Computed values

When cubic CuIrRhSi in F-43m is calculated with r2SCAN, the absorption of a small sphere in water (400 to 700 nm) is 17 μm²/μm³ and the absorption of a small sphere in water (700 to 1350 nm) is 5.8 μm²/μm³.
When Ni2ZnGe in Fm-3m is calculated with r2SCAN, the absorption of a small sphere in water (400 to 700 nm) is 20 μm²/μm³ and the absorption of a small sphere in water (700 to 1350 nm) is 11 μm²/μm³.
We ran r2SCAN on orthorhombic Sn3Sr7N2 in Cmmm and found that its absorption of a small sphere in water (400 to 700 nm) is 13 μm²/μm³ and its absorption of a small sphere in water (700 to 1350 nm) is 4.1 μm²/μm³.
When orthorhombic Ni6GeB2 in Immm is calculated with r2SCAN, the absorption of a small sphere in water (400 to 700 nm) is 20 μm²/μm³ and the absorption of a small sphere in water (700 to 1350 nm) is 5.0 μm²/μm³.
When tetragonal Pd2Sr2Ba in P4/mbm is calculated with r2SCAN, the absorption of a small sphere in water (400 to 700 nm) is 25 μm²/μm³ and the absorption of a small sphere in water (700 to 1350 nm) is 7.0 μm²/μm³.
When tetragonal ZnCoGe in P4/nmm is calculated with r2SCAN, the absorption of a small sphere in water (400 to 700 nm) is 13 μm²/μm³ and the absorption of a small sphere in water (700 to 1350 nm) is 6.8 μm²/μm³.
We ran r2SCAN on La2RuIr3Sb4 in P-4m2 and found that its absorption of a small sphere in water (400 to 700 nm) is 15 μm²/μm³ and its absorption of a small sphere in water (700 to 1350 nm) is 6.2 μm²/μm³.
When tetragonal Al4Nb2Sc in I4/mmm is calculated with r2SCAN, the absorption of a small sphere in water (400 to 700 nm) is 15 μm²/μm³ and the absorption of a small sphere in water (700 to 1350 nm) is 5.5 μm²/μm³.
We ran r2SCAN on orthorhombic Ga5Ni2Mg in Immm and found that its absorption of a small sphere in water (400 to 700 nm) is 13 μm²/μm³ and its absorption of a small sphere in water (700 to 1350 nm) is 4.1 μm²/μm³.
When tetragonal Ga2Ta5Ge in I4/mcm is calculated with r2SCAN, the absorption of a small sphere in water (400 to 700 nm) is 11 μm²/μm³ and the absorption of a small sphere in water (700 to 1350 nm) is 4.8 μm²/μm³.
We ran r2SCAN on PrNi2In in Pmma and found that its absorption of a small sphere in water (400 to 700 nm) is 18 μm²/μm³ and its absorption of a small sphere in water (700 to 1350 nm) is 5.4 μm²/μm³.
We ran r2SCAN on Sr3Ir4Ga2 in C2/m and found that its absorption of a small sphere in water (400 to 700 nm) is 14 μm²/μm³ and its absorption of a small sphere in water (700 to 1350 nm) is 5.8 μm²/μm³.
We ran r2SCAN on Zr4Rh7Ga6 in Im-3m and found that its absorption of a small sphere in water (400 to 700 nm) is 12 μm²/μm³ and its absorption of a small sphere in water (700 to 1350 nm) is 4.0 μm²/μm³.
We ran r2SCAN on hexagonal In3RhCa2 in P63/mmc and found that its absorption of a small sphere in water (400 to 700 nm) is 19 μm²/μm³ and its absorption of a small sphere in water (700 to 1350 nm) is 5.6 μm²/μm³.
We ran r2SCAN on tetragonal Mo5W4 in I4/mmm and found that its absorption of a small sphere in water (400 to 700 nm) is 9.3 μm²/μm³ and its absorption of a small sphere in water (700 to 1350 nm) is 5.0 μm²/μm³.
We ran r2SCAN on orthorhombic In3Cu2Sr in Cmcm and found that its absorption of a small sphere in water (400 to 700 nm) is 12 μm²/μm³ and its absorption of a small sphere in water (700 to 1350 nm) is 3.5 μm²/μm³.